Computed values

- wurtzite MgTe, substitutional Fe impurity at the Mg site, 1/24 substitution: r2SCAN net spin moment of the cell 4 μB, largest spin moment on one atom 3.508 μB
- RhPd [P-3m1], (10-10) surface, 9.4 Å film: PBEsol density of states within about 0.2 eV of the Fermi level 1.800 states/eV per atom